According to r²SCAN, Ga12Mn in Im-3 has a density of states within about 0.4 eV of the Fermi level of 0.378 states/eV per atom, a spin polarisation near the Fermi level of -10.30 % and a largest spin moment on one atom of 3.451 μB.